First-principles data

We ran PBE0 on Li4CuGa2SbS8 (P-42m) and found that its V/N is 20.2 Å3/atom. When Ta5Zn (No. 123) is calculated with r²SCAN, the ΔHf is 0.00 eV per atom. When BaLaS2 (No. 166) is calculated with r²SCAN, the B0 is 62 GPa. When AlB8Mo3 (No. 191) is calculated with r²SCAN, the B0 is 290 GPa. We ran r²SCAN on the neutral N vacancy (VN) in AsCo2Mo3N (No. 227) (μ_N at the N-rich limit) and found that its E_f is 1.76 eV. When the (10-17) surface of ScSBr (R3m) is calculated with r2SCAN+rVV10 (remark: may be polar), the surface energy γ is 0.53 J/m2. We ran r2SCAN+rVV10 on TlAl3(BO3)4 (R32) and found that its electron band mass is 0.55 m_0. When Ca8CsGa8GeO42Si6Ta3 (No. 1) is calculated with r2SCANh, the V/N is 12.6 Å3/atom.